## Hf₂AsP(0001) surface (P6₃/mmc, hexagonal)
DFT-r2SCAN results
r²SCAN adsorption energy E_ads of molecularly adsorbed NH₃: -1.38 eV

## Ca₆Si₂O (P2₁/c, monoclinic)
DFT-r2SCAN results
V/N: 24.9 Å3/atom